First-principles data

Compound, Symmetry, Method, Result
Cu2RhGe, Fmmm, r²SCAN, average volume of copper atoms by Bader partitioning 11.2 Å³; average volume of rhodium atoms by Bader partitioning 15.6 Å³; average volume of germanium atoms by Bader partitioning 13.3 Å³
C10H18I2O4Sn, C2/c, r2SCAN+rVV10, average volume of tin atoms by Bader partitioning 15.7 Å³; average volume of hydrogen atoms by Bader partitioning 6.8 Å³; average volume of carbon atoms by Bader partitioning 8.7 Å³; average volume of oxygen atoms by Bader partitioning 15.6 Å³; average volume of iodine atoms by Bader partitioning 52.3 Å³